Compound	Space group	Functional	Theoretical band gap [eV]
ordered Hf0.5Ti0.5Co2Si	P4/mmm	r2SCAN meta-GGA	0.0
YMnAsN	Pmmn	r2SCAN meta-GGA	0.0